SrSbVO5 [P-1] by PBEsol → conduction-band effective mass 2.27 mₑ
TaNbPdS6 [No. 8] by r²SCAN+rVV10 → a 11.88 Å, lattice parameter b 3.280 Å, c 9.982 Å, D_calc 5.426 g/cc, average nearest-neighbor distance 2.402 Å, conventional-cell β 115.7 deg